## Al$_3$Cu$_2$Pt (space group P4/mmm)
DFT (r2SCAN) results
ΔH$_f$: -0.5 eV atom⁻¹

## TiHf$_3$N$_4$ (space group R$\bar{3}$m)
LAK results
remark: doubtful: it includes the strain energy of another functional's geometry
ΔH$_f$: -1.8 eV atom⁻¹

## Pb$_3$SiO$_8$ (space group Cmmm)
LAK results
remark: doubtful: it includes the strain energy of another functional's geometry
ΔH$_f$: -1.4 eV atom⁻¹

## Bi$_2$Cs (space group Fd$\bar{3}$m)
DFT (PBEsol) results
ΔH$_f$: -0.3 eV atom⁻¹

## Ag$_3$RbO$_2$ (space group P$\bar{3}$m1)
DFT (PBE) results
ΔH$_f$: -0.4 eV atom⁻¹

## MoHfS$_5$ (space group I4mm)
DFT (PBE) results
ΔH$_f$: -0.5 eV atom⁻¹

## Ga2CO (space group P-6m2)
DFT (PBE) results
ΔH$_f$: -0.3 eV atom⁻¹

## Ga$_4$ScYN$_6$ (space group Cm)
DFT (PBEsol) results
ΔH$_f$: -0.9 eV atom⁻¹

## TiHfGe$_2$ (space group Pmmn)
DFT (PBEsol) results
ΔH$_f$: -0.5 eV atom⁻¹

## In$_3$Sc$_2$YN$_6$ (space group Imm2)
DFT (LDA) results
remark: doubtful: it includes the strain energy of another functional's geometry
ΔH$_f$: -1.1 eV atom⁻¹

## Ru$_3$WO$_8$ (space group R$\bar{3}$)
DFT (PBEsol) results
ΔH$_f$: -1.3 eV atom⁻¹

## GaScO$_3$ (space group R32)
DFT (LDA) results
ΔH$_f$: -3.0 eV atom⁻¹

## AlYIn$_2$N$_4$ (space group Cm)
vdW-DF2 results
remark: doubtful: it includes the strain energy of another functional's geometry
ΔH$_f$: -0.8 eV atom⁻¹

## Al$_2$CoRu (space group P4/mmm)
DFT (PBEsol) results
ΔH$_f$: -0.6 eV atom⁻¹

## RbLiTi4O8 (space group F-43m)
RPBE results
remark: doubtful: it includes the strain energy of another functional's geometry
ΔH$_f$: -2.5 eV atom⁻¹

## Na4HgSb2 (space group R-3m)
DFT (r2SCAN) results
ΔH$_f$: -0.5 eV atom⁻¹

## VYO$_3$ (space group Imma)
DFT (PBE) results
remark: doubtful: it includes the strain energy of another functional's geometry
ΔH$_f$: -2.9 eV atom⁻¹

## CoRuMn$_2$Ge$_2$ (space group P$\bar{6}$m2)
DFT (r2SCAN) results
remark: doubtful: it includes the strain energy of another functional's geometry
ΔH$_f$: -0.1 eV atom⁻¹

## GeSb$_2$Se$_4$ (space group R3m)
r²SCAN+rVV10 results
ΔH$_f$: -0.2 eV atom⁻¹

## ZrHfO4 (space group C2/m)
MACE-MPA-0 (machine-learned potential) results
ΔH$_f$: -3.6 eV atom⁻¹

## KCsGe$_2$Cl$_6$ (space group P4/mmm)
DFT (PBEsol) results
ΔH$_f$: -1.3 eV atom⁻¹

## Ta$_2$Fe$_2$MnO$_8$ (space group C2/c)
PBE+U results
ΔH$_f$: -2.6 eV atom⁻¹

## Al$_3$Ga$_3$As$_2$Sb$_4$ (space group Cm)
PET-OMat-S (machine-learned potential) results
ΔH$_f$: -0.2 eV atom⁻¹

## Mo$_3$WTe$_8$ (space group Pmm2)
DFT (r2SCAN) results
remark: doubtful: it includes the strain energy of another functional's geometry
ΔH$_f$: -0.2 eV atom⁻¹